Formula, Space group, System, Theory, Work function [eV]
MgMnIn4Se8, R3m, "(10-11) slab, In-terminated, with 4 Se beneath", r²SCAN+rVV10, 5.7
TbSb, Fm-3m, "(100) surface, ending in TbSb over TbSb", r²SCAN+rVV10, 4.2
YNiCu4, P-6m2, "(10-10) slab, Cu-terminated, with 2 Cu beneath", DFT (r2SCAN), 4.4
LaNiC2, Amm2, "(011) surface, ending in Ni over C", DFT (r2SCAN), 3.8
Ba3Sc2O7, I4/mmm, "(103) slab, terminated by half a plane of Ba, with O beneath", DFT (r2SCAN), 4.7
In2SnBi2, C2/m, "(31-1) surface, ending in In2SnBi2 over In2SnBi2", r²SCAN+rVV10, 4.0
PdBe5, F-43m, "(111) surface, ending in Be over Be and Pd", DFT (r2SCAN), 5.3
ordered ScPt2Ga0.5Al0.5, P-3m1, "(10-10) slab, GaAl-terminated, with ScPt2 beneath", DFT (r2SCAN), 4.1
Ca2Mg2In2N, I41/amd, "(001) slab, Ca2N-terminated, with Mg beneath", DFT (r2SCAN), 2.4
Er2RuIn, P4/mmm, "(100) surface, ending in half a plane of Er over RuIn", DFT (r2SCAN), 2.8
cubic Laves phase YbIr2, -, "(100) slab, Yb-terminated, with 2 Ir beneath", DFT (r2SCAN), 3.1
AuO, C2/c, "(100) slab, terminated by half a plane of Au, with O beneath", DFT (r2SCAN), 5.4
MoRu3, P-6m2, "(10-11) slab, Ru-terminated, with Mo beneath", DFT (r2SCAN), 4.6
HoRh2Ge2, I4/mmm, "(001) surface, ending in Ho over Ge", DFT (r2SCAN), 2.8
Sr2Pt3ZnGe4, P-4m2, "(001) slab, Sr-terminated, with Pt beneath", DFT (r2SCAN), 2.2
Sc4S, R-3m, "(10-11) slab, Sc-terminated, with Sc and S beneath", DFT (r2SCAN), 3.0